First-principles data

We ran r²SCAN on La₃Sc₂Ga₃O₁₂ garnet and found that its total magnetic moment per atom is 0.00 μ_B/atom.